Formula  Symmetry  Case  Functional  Remark  Result
NbW₂SnS₈  #156  neutral V_S (site 1 of 8), cell size N_atoms = 36  mBEEF  -  density of states within about 0.4 eV of the Fermi level 0.267 states/eV per atom
Nb₃V₂CN₄  #156  neutral v_N (site 2 of 4), cell size N_atoms = 40  DFT (r2SCAN)  -  mean outward shift of the defect site's first shell of neighbours 0.039 Å; largest shift of a host atom 0.098 Å
PbSn₅Se₂S₄  #5  -  mBEEF  -  volume 26.7 Å³ per atom
Co₃CuO  #221  -  DFT (PBEsol)  -  density of states within about 0.4 eV of the Fermi level 1.060 states/eV per atom; spin polarisation near the Fermi level -81.15 %; largest spin moment on one atom 1.247 μB
GaAl₆As₆Sb  #160  neutral V_As (site 1 of 6), vs. pure elements, 42 atoms/cell  PBEsol+D3  doubtful: it includes the strain energy of another functional's geometry  formation energy 3.04 eV
Sr₂Ni₄AlGe₃  #115  neutral V_Ge (4-fold site), vs. pure elements, 30 atoms/cell  PET-OMat-S (machine-learned potential)  -  formation energy 2.38 eV
MgBiS₂Br  -  (100)-cut slab, approximately 13 Å thick, indexed in the ordered unit cell, with La on the outermost Bi sites  HISS  -  electron affinity 1.92 eV
Sc₄Pt₂AgCu  #166  neutral V_Cu, cell size N_atoms = 32  hybrid DFT (HSE06)  -  density of states within about 0.4 eV of the Fermi level 0.516 states/eV per atom